First-principles data

1. vacant arsenic site near the boundary between the Al2O3 overlayer and gallium-terminated GaAs(001), 1.7 Å into the GaAs from interface 1, the upper cation-terminated (001) face of GaAs against Al2O3: HISS (remark: one site in one model; a metastable level in HSE06; includes a wider rearrangement of the stack; the same calculation in HSE06 missed its lab check) ε(+3/+2) − E_VBM, GaAs 0.50 eV, ε(+1/0) − E_VBM, GaAs 1.14 eV, ε(0/-1) − E_VBM, GaAs 1.24 eV
2. near-interfacial oxygen vacancy in the HfO2/GaAs(110) system, 0.8 Å into the amorphous HfO2 from interface 1, the upper (110) face of GaAs against HfO2, at a site bonded to 1 Ga + 2 Hf: TASK (remark: one site in one model; a metastable level in HSE06; not converged with the cell's size; the same calculation in HSE06 missed its lab check) ε(0/-1) − E_VBM, GaAs 1.02 eV